{"compound": "the product complex of the gas-phase abstraction MoO2F2 + H → MoO2F + HF", "system": "doublet", "method": "ωB97X-D3(BJ)", "length of the Mo–F bond that is cleaved in the reaction [Å]": 2.23, "Mo-F MBO (bond broken on reaction)": 0.28, "distance between the H and F atoms that become bonded in the reaction [Å]": 0.98, "Mayer bond order of the new H–F bond made by the reaction": 0.79}
{"compound": "intermediate species in the vapor-phase ligand exchange of MoOF4 with Al(CH3)3 producing MoO(CH3)F3 and Al(CH3)2F", "system": "spin singlet, original and newly formed bonds coexisting", "method": "ωB97X-V", "length of the Mo–F bond that is cleaved in the reaction [Å]": 2.04, "Mo-F MBO (bond broken on reaction)": 0.41, "length of the Al–C bond that is cleaved in the reaction [Å]": 2.11, "Al-C MBO (bond broken on reaction)": 0.55, "distance between the Mo and C atoms that become bonded in the reaction [Å]": 2.47, "Mayer bond order of the new Mo–C bond made by the reaction": 0.60}